formula & symmetry & system & theory & remark & result & experiment \\
\hline
(100) InGa$_{2}$P$_{2}$Sb surface & Imm2 & t$_{film}$ = 8.1 Å & hybrid DFT (HSE06) & - & mean distance to the nearest neighbour 2.426 Å; distance between the film's outermost nuclei 6.862 Å; shortest distance between two atoms 2.336 Å & - \\
Ag$_{2}$GaBS$_{4}$ & I$\bar{4}$ & - & PET-MAD-S 1.6 (machine-learned potential) & - & bulk modulus 73 GPa & - \\
(110) Sr$_{2}$Rh$_{3}$Sb$_{4}$ surface & Fmmm & t$_{film}$ = 10.3 Å & DFT (PBEsol) & - & surface energy 1.0 J/m2 & - \\
Pb$_{4}$SeTe$_{3}$ & Cmmm & neutral Pb$_{Te}$ (site 2 of 2), vs. pure elements, 32 atoms/cell & SevenNet-l3i5 (machine-learned potential) & - & defect formation energy 1.6 eV & - \\
(100) Ru$_{3}$RhAl$_{4}$ surface & I4/mmm & t$_{film}$ = 8.4 Å & HISS & doubtful: it includes the strain energy of another functional's geometry & surface energy 2.6 J/m2 & - \\
(100) Ca$_{2}$Zr$_{3}$O$_{8}$ surface & C2/m & t$_{film}$ = 15.7 Å & hybrid DFT (HSE06) & - & electron affinity 0.7 eV & - \\
RaCa$_{2}$Sb$_{2}$ & P$\bar{3}$m1 & - & hybrid DFT (HSE06) & - & calculated band gap 1.9 eV & - \\
ZrGe$_{2}$Si$_{3}$N$_{8}$ & Imm2 & neutral V$_{N}$ (next to 1 Ge, 2 Si and 1 Zr), vs. pure elements, 28 atoms/cell & hybrid DFT (HSE06) & doubtful: it includes the strain energy of another functional's geometry & defect formation energy 3.4 eV & - \\
Ag$_{3}$AsS$_{4}$ & Pmn2$_{1}$ & - & GW (G0W0 from HSE06) & - & calculated gap between filled and empty levels 1.413 eV & - \\
Sb$_{2}$S$_{3}$ & - & neutral V$_{S}$ (3-fold site) in a sheet, periodic cell with 30 atoms & HSE06@PBE & doubtful & ionization energy 5.4 eV & - \\
MoRh2Cu & I4/mmm & (100) surface, 3.8 Å film & DFT (r2SCAN) & - & work function 5.0 eV & - \\
cassiterite (SnO$_{2}$) & - & Mo$_{Sn}$, on 1 of 8 sublattice sites & DFT (r2SCAN) & doubtful & substitution energy -0.1 eV & - \\
Ga4P3As & I-42m & - & MN12-L & - & calculated widest gap near the Fermi level 1.578 eV; calculated gap between filled and empty levels 1.578 eV & GaP0.75As0.25 (alloy, F-43m): band gap 2.12 eV (300 K, indirect, single-crystal epitaxial film, optical measurement) \\
Sc$_{2}$CoGa & P4/mmm & Al$_{Co}$, on 1 of 8 sublattice sites & DFT (PBEsol) & - & density of states within about 0.4 eV of the Fermi level 0.542 states/eV per atom; spin polarisation near the Fermi level 4.49 %; net spin moment of the cell 3.723 μB; largest spin moment on one atom 0.780 μB & - \\
SrZn$_{2}$InGa & I4mm & - & BEEF-vdW & - & density of states within about 0.2 eV of the Fermi level 0.350 states/eV per atom & - \\
Y$_{4}$AsP$_{2}$Se & P2/m & Te$_{Se}$, on 1 of 4 sublattice sites & GAM & - & density of states within about 0.4 eV of the Fermi level 0.238 states/eV per atom & - \\